Simulation summary

With PBE0-D3(BJ)//ωB97X-D3(BJ), we obtain for the Al(OH)⁺ + OH + 2e⁻ channel in electron ionization of gas-phase Al(OH)₂ (remark: not checked against measurements) a thermodynamic energy threshold E_thr at 0 K of 12.25 eV.
Calculations on a free-standing (11-20) slab, 0.95 nm thick, of Ru in P6₃/mmc (7-monolayer film, J ∥ [1-100], 300 K) with DFT-r2SCAN (remark: not checked against measurements; magnetic here, unlike the bulk, perhaps spuriously; functionals differ widely on its moments) yield a width-normalized ballistic conductance at ΔE_F = -0.2 eV of 8.05 G₀/nm, a width-normalized ballistic conductance at ΔE_F = -0.1 eV of 8.94 G₀/nm, a width-normalized ballistic conductance at ΔE_F = +0.1 eV of 10.8 G₀/nm and a width-normalized ballistic conductance at ΔE_F = +0.2 eV of 11.3 G₀/nm.
Calculations on the reaction [C5H9O2]* + HfCp(NMe2)3 → NMe2* + [C5H9O2]Hf(C5H5)(NMe2)2* (HfCp(NMe2)3 = (cyclopentadienyl)tris(dimethylamido)hafnium) at a full inhibitor layer of pivalic acid (bound by tBuCOOH → C5H9O2* + ½ H2; 3.4 per nm²), less one molecule per cell, on bare Cu(111) (1.48 nm² cell, gas at 10 Pa) with transition-state theory on r2SCAN+rVV10 (remark: not checked against measurements; a lower path may exist; a product has no bond to the surface, and might desorb; with estimated vibrations) yield a log₁₀ of the net reaction rate per surface site (s⁻¹) at 150 °C, side reactions ignored of -6.2, a log₁₀ of the net reaction rate per surface site (s⁻¹) at 250 °C, side reactions ignored of -5.5 and a log₁₀ of the net reaction rate per surface site (s⁻¹) at 350 °C, side reactions ignored of -5.3.
With rev-vdW-DF2//r2SCAN+rVV10, we obtain for the etch step (*N)2SiF2 + H2O(g) → (*N)SiF2(OH) + *NH (H2O breaking the Si-N back bond; once the site has reacted with 1 HF) on amorphous Si3N4 with 4.3 NH2 and 4.3 NH per nm² (at the Si that starts bonded to F at 1.59, F at 1.60, N at 1.72 and N at 1.73 Å, whose 1.72 Å bond breaks, 1.16 nm² cell) (remark: not checked against measurements; one patch of a glass that a learned potential made; one site of one small amorphous model; the surface is metastable, as it has a lower form) a ΔE_ads prior to reaction (< 0 when bound) of -0.60 eV and a reaction energy ΔE at the best site identified (product minus isolated reactants) of -1.24 eV.
Calculations on a free-standing (110) slab, 1.21 nm thick, of Rh in Fm-3m (9-atomic-layer slab, ordered O adsorption on the top side at a coverage of 9.8 × 10¹⁴ atoms/cm²) with RPBE on rescaled r2SCAN geometries (remark: functionals differ widely on its moments) yield an electronic density of states D(E_F) per atom of the conducting material of 1.80 states/(eV atom).
Calculations on an O atom (neighbours Ga at 1.84 Å (which has 4 O), In at 2.05 Å (4 O), In at 2.20 Å (6 O)) in amorphous phase of InGaZnO₄ (270 K/ps quench) (pristine structure from quench run 2, 1 eV line broadening, absolute energy scale set by the measured peak of ZnO) with r2SCAN with a full core hole (remark: such values missed their lab check; a learned potential made the glass) yield an O K-edge onset energy (σ = 0.25 Mb) of 531.82 eV, a center of gravity of the O K-edge absorption from 528 to 548 eV of 538.34 eV, an energy position of peak 1 of 3 in the O K-edge X-ray absorption near-edge structure of 534.5 eV, a position of the 2nd of 3 oxygen K-edge absorption peaks of 538.4 eV and an O K-edge absorption peak energy (3rd of 3 peaks) of 545.9 eV.
Calculations on the reaction IrF2* → IrF* + F* on Ir(111) with harmonic transition-state theory on rev-vdW-DF2 (remark: this method missed its lab check on barriers) yield a log10 of the forward rate coefficient in s⁻¹ at 200 °C of 10.7, a log10 of the forward rate coefficient in s⁻¹ at 300 °C of 10.9, a log10 of the forward rate coefficient in s⁻¹ at 400 °C of 11.1 and a log10 of the reverse rate constant in s⁻¹ at 300 °C, per site at unit coverages of 8.3.
With transition-state theory on r2SCAN+rVV10 (no better than guessing on published processes), we obtain for the initial uptake of (cyclopentadienyl)trimethoxohafnium after the inhibitor bis(dimethylamino)dimethylsilane (100 Pa; a layer with a one-molecule gap in each cell wherever it stays) on clean Cu(111) vs. amorphous HfO₂ with 6.7 OH/nm² (under 10 Pa of precursor) (remark: this method missed its lab check on sticking probabilities; first steps on ideal surfaces, not a film's selectivity; one patch of a glass that a learned potential made; the limits are for a further step that takes 1 s or no time; this approach missed its lab check on selectivity; uptake on HfO2 may be too high) a lower bound on the orders of magnitude by which uptake is faster on Cu(111) than on HfO₂ at 150 °C of -1.7, a lower bound on the orders of magnitude by which uptake is faster on Cu(111) than on HfO₂ at 250 °C of -5.2, a lower bound on the orders of magnitude by which uptake is faster on Cu(111) than on HfO₂ at 350 °C of -6.6, an upper bound of log_10(r_Cu(111)/r_HfO₂), r = uptake rate, at 150 °C of -0.2, an upper bound of log_10(r_Cu(111)/r_HfO₂), r = uptake rate, at 250 °C of -1.4 and an upper bound of log_10(r_Cu(111)/r_HfO₂), r = uptake rate, at 350 °C of -2.4.